Formula, Space group, System, Method, Mean radial displacement of the defect's first coordination shell (positive outward) [Å], Largest displacement of a host atom [Å]
Pb₃SSe₂, P2₁/m, "Vac_Se⁰ center (site 2 of 2), supercell of 24 atoms", r2SCAN, -0.111, 0.300
Sr₂RhCoSi₂, P-4m2, "Co_Si⁰ center, supercell of 24 atoms", r2SCAN, 0.022, 0.054
PdSbF₆, Fm-3m, "Vac_Pd⁰ center, supercell of 32 atoms", r2SCAN, 0.063, 0.063
Ti3TaC, C2/m, "neutral Ta vacancy, 30-atom cell", r2SCAN, -0.002, 0.194